First-principles data

## polar Pca2_1 Hf0.5Zr0.5O2(001) slab between the (110) faces of two molybdenum electrodes shorted together, 8 cation planes thick, ordered alloy, bcc Mo strained to fit the film, abrupt single-domain model, polarization counted from cubic fluorite, with Nb in place of the metal of the electrode's first plane at its top interface, at the top electrode
PBEsol with a finer k-mesh on r2SCAN+rVV10 geometries results
remark: the same calculation in r2SCAN+rVV10 missed its lab check; includes any change in the interface's bonding
switching-induced shift of the electron injection barrier (P away from minus toward the electrode): -0.16 eV